DFT results

With LAK on r2SCAN geometries, we obtain for GaAs (F-43m) with Mn on 3.12% of the Ga sites (6.9×10²⁰ cm⁻³) (periodic array of neutral dopants, at the undoped r2SCAN lattice, site symmetry -43m, no spin-orbit coupling) (remark: not checked against measurements) an average energy of the spin-minority Mn d-derived level within the conduction band, referenced to the valence-band maximum of 2.15 eV, a lower edge of the minority-spin Mn d resonance in the conduction band relative to the valence band maximum of 1.83 eV, an upper band edge of the Mn d level (minority spin) in the CB above the VB edge of 2.92 eV, an electron filling of the minority-spin manganese d level within the conduction band of 0.0 % and a share on Mn of the minority-spin Mn d level in the conduction band of 52 %.